DFT results

Task: estimate the rev-vdW-DF2 result for AbC AcB-stacked antiparallel bilayer SnS2 (site order bottom to top, uppercase = anion, symmetric double-gate doping, T_el = 300 K, fixed ions, ΔV = V_vac(top) − V_vac(bottom), each extrapolated to the midplane of the outermost atoms) (remark: the same calculation in r2SCAN+rVV10 missed its lab check).
Answer: potential step at an electron density of 3×10¹³ cm⁻² -19.9 mV

Q: What does RPBE//rev-vdW-DF2 give for an adlayer of Cp on Si-terminated tetragonal MoSi2(112) (surface cell area 1.65 nm²) (remark: not checked against measurements)?
A: The mean energy of formation per adsorbate from CH4(g) and H2(g) at 4.2 per nm² is 6.79 eV and the mean energy of formation per adsorbate from CH4(g) and H2(g) at 4.8 per nm² is 7.01 eV.

Q: What does r2SCAN meta-GGA give for Zr substituting for Ni at the Σ3 (111)[1-10] symmetric tilt grain boundary in CsCl-type NiAl (substituting for Ni 2.6 Å from the boundary plane, one solute atom per 0.57 nm²) (remark: not checked against measurements)?
A: The E_seg relative to a substitutional site in bulk NiAl (negative if bound) is -0.94 eV.

Q: What does RPBE ΔSCF on r²SCAN+rVV10 geometries give for a surface Rh atom (bonded to 9 Rh, and to C of the adsorbate; level with the adsorbate-free surface's top heavy atom; one of 3 alike) beside the adsorbed product of the step InMe3 → InMe2* + Me* on bare Rh(111) (coverage 1.01 per nm²) (remark: its lab check passed, but had no case like this; the product may have lower forms)?
A: The Rh 3d5/2 core-electron binding energy (CEBE) from E_F on a scale anchored to one measured line is 306.93 eV and the XPS chemical shift of Rh 3d5/2 from the substrate component is -0.29 eV.

Q: What does scalar-relativistic PBE0 give for an isolated pair of neutral O and Sb atoms (lowest electronic state found, head-on collision, by centre-of-mass energy) (remark: not checked against measurements)?
A: The minimum approach distance at an energy of 1000 eV is 0.4701 Å and the minimum approach distance at an energy of 3000 eV is 0.3033 Å.

Q: What does PBEsol on r²SCAN+rVV10 geometries give for Hf-for-Al substitution at the (21-30) 180° domain wall of wurtzite-structure AlN (kinked IDB* (one kink per 2½ cells) advancing by kink motion, -2% biaxial strain in the plane normal to the polar axis, defect charge +1, wall area per defect 81 Å²) (remark: not checked against measurements; uncorrected for its images' field, which can attract the wall)?
A: The activation energy of the single wall step that crosses the defect, taken in the easier direction is 0.899 eV, the energy barrier for the domain wall to step through the defect in the harder direction is 0.911 eV, the overall migration barrier of the domain wall past the defect in the easier direction is 1.247 eV and the ΔE_barrier for the DW to pass the defect, overall, harder direction is 1.272 eV.

Q: What does HSE06 hybrid DFT give for ThCr2Si2-type Ru2BaAs2 [I4/mmm, no. 139] (at the r2SCAN equilibrium geometry)?
A: The areal ballistic conductance for transport normal to the (001) plane is 0.199 ×10¹⁵ S/m², the areal ballistic conductance for transport normal to the (100) plane is 0.253 ×10¹⁵ S/m², the areal ballistic conductance for transport normal to the (110) plane is 0.244 ×10¹⁵ S/m², the areal ballistic conductance for transport normal to the (101) plane is 0.256 ×10¹⁵ S/m² and the areal ballistic conductance for transport normal to the (111) plane is 0.245 ×10¹⁵ S/m².

Q: What does r2SCAN meta-GGA give for an O atom (neighbours Ga at 1.80 Å (which has 4 O), Zn at 1.91 Å (4 O), In at 2.18 Å (5 O)) in InGaZnO4 with an amorphous structure (defect-free, melt-quenched sample 1) (remark: not checked against measurements; a learned potential made the glass)?
A: The O 1s binding energy shift in the initial-state approximation, relative to the O mean in the pristine film is 0.00 eV.